First-principles data

| Compound | Symmetry | Functional | Calculated band gap [eV] |
|---|---|---|---|
| NbLi₄Se₂Cl₃ | P-6m2 | HSE06+D3 | 1.83 |